Within r²SCAN, diffusion of interstitial P in ruthenia [P42/mnm, No. 136] (at the top of the highest barrier on the 3D diffusion pathway, 5 O neighboring P) (remark: run without spin, though r2SCAN would give the crystal moments) is found to have a smallest ħω of the three localized P modes in a rigid host lattice of 48 meV, a ħω_2 of P in the frozen host (ω1 ≤ ω2 ≤ ω3) of 62 meV and a highest vibrational mode energy ħω of P (host atoms fixed) of 76 meV.